{"formula": "one selenium atom on suspended defect-free monolayer 1H-MoS2", "xc": "rev-vdW-DF2 on r2SCAN+rVV10 geometries", "remark": "r2SCAN+rVV10 missed the one such barrier measured; bonds of the sheet break open; the guest pulls one of the sheet's atoms from its place; partly strain, at r2SCAN+rVV10's lattice constant", "energy of the membrane-crossing transition state relative to the separated atom and sheet [eV]": 4.96}
{"formula": "single H atom on free-standing monolayer 1H-WSe2 with two Se vacancies, one per face, as close together as possible", "xc": "r2SCAN+rVV10", "remark": "r2SCAN+rVV10 missed the one such barrier measured", "energy of the membrane-crossing transition state relative to the separated atom and sheet [eV]": -2.03, "ETS for penetration relative to ½ H2 [eV]": 0.30}
{"formula": "one Nb atom on suspended single-layer 1H-WS2 with one O substituting for S on the upper side", "xc": "rev-vdW-DF2 on r2SCAN+rVV10 geometries", "remark": "the same calculation in r2SCAN+rVV10 missed its lab check", "penetration transition-state energy vs. free atom [eV]": 0.03, "ETS for penetration vs. adatom on the pristine sheet [eV]": 2.44}
{"formula": "one S atom on free-standing graphene with a V6 pore whose 6 edge carbons are each capped by one H", "xc": "rev-vdW-DF2 on r2SCAN+rVV10 geometries", "remark": "r2SCAN+rVV10 missed the one such barrier measured; partly strain, at r2SCAN+rVV10's lattice constant", "energy of the membrane-crossing transition state relative to the separated atom and sheet [eV]": -0.56, "ΔETS (permeation, pristine-sheet adatom reference) [eV]": 0.28}